DFT results

| Compound | Symmetry | Functional | Result |
|---|---|---|---|
| Ba3Pt4Sb4 | Immm | r2SCAN+rVV10 | width of the photon-energy range with hyperbolic dispersion 0.00 eV; mean imaginary dielectric constant ε₂ due to interband transitions at wavelengths of 800 to 2500 nm 25 |
| Sr5Ga2Sn | I4/mcm | DFT-r2SCAN | density of states at the Fermi level with spin-orbit coupling 0.53 per eV per atom |
| Cu5LaY4 | P4/mmm | DFT-r2SCAN | shear modulus 33.0 GPa; Young's modulus (Y) 85.7 GPa; Poisson's ratio ν 0.30; D_calc 6.30 g cm⁻³; bulk modulus of elasticity 70.8 GPa; Ranganathan–Ostoja-Starzewski anisotropy index 0.03 |
| RbCoVF6 | C2/c | r2SCAN+U | absolute value of eQV_zz/h at the cobalt nucleus 95.5 MHz; highest nuclear quadrupole resonance frequency of cobalt 20.0 MHz; main component V_zz of the EFG tensor at V -8.09 ×10²¹ V/m²; vanadium electric field gradient (EFG) asymmetry parameter 0.32; absolute value of eQV_zz/h at the vanadium nucleus 10.2 MHz; highest nuclear quadrupole resonance frequency of vanadium 2.16 MHz |
| CrFr2Se2 | Ibam | r2SCAN+rVV10 | net magnetic moment μ 0.00 Bohr magnetons per atom |
| Cl6HfKNa | P-31c | r2SCAN with spin–orbit coupling | valence-band spin splitting Δ_v 0.00 meV; valence-band spin-splitting coefficient α 0.00 eV Å; spin splitting of the conduction band 0.00 meV; CB spin-splitting coefficient α 0.00 eV Å |
| Hf2N2O | P1 | DFT-r2SCAN | minimum hafnium–nitrogen bond distance d_min 2.06 Å; minimum hafnium–oxygen bond distance d_min 2.08 Å |
| La3Ni2Pd2Si4 | Immm | DFT-r2SCAN | ε_1 at 633 nm -1.2; imaginary dielectric function ε_2(633 nm) 11 |
| Ca2Li3PaS6 | C2/m | DFT-r2SCAN | main component V_zz of the EFG tensor at Ca 0.69 ×10²¹ V/m²; calcium electric field gradient (EFG) asymmetry parameter 0.36; absolute value of eQV_zz/h at the calcium nucleus 0.680 MHz; highest nuclear quadrupole resonance frequency of calcium 0.144 MHz; main component V_zz of the EFG tensor at Pa 2.50 ×10²¹ V/m²; protactinium electric field gradient (EFG) asymmetry parameter 0.52 |
| IInO6Sr | P-31c | r2SCAN shifted to the HSE06 gap | direct optical absorption onset E_onset at 1 μm⁻¹ 4.89 eV; theoretical blueshift of the absorption onset from the bandgap 0.71 eV; direct optical absorption onset E_onset at 10 μm⁻¹ 5.39 eV; direct optical absorption coefficient α at λ = 589 nm 0.00 per μm; ideal solar cell efficiency for a 0.5 μm thick absorber with direct absorption only 0.0 % |
| IrPd2Al4 | Cmmm | DFT-r2SCAN | 5d-projected local density of states at the Fermi level per eV per iridium atom 0.32; 4d-projected local density of states at the Fermi level per eV per palladium atom 0.16; 3p-projected local density of states at the Fermi level per eV per aluminum atom 0.23 |
| MnH10C8O12 | P-1 | r2SCAN+U+rVV10 | effective hole mass along a direction 17° from the a axis 4.0 m0; effective mass of holes at an angle of 13° to [10−1] 16 m0; hole mass 13° off the (010) normal 30 m0 |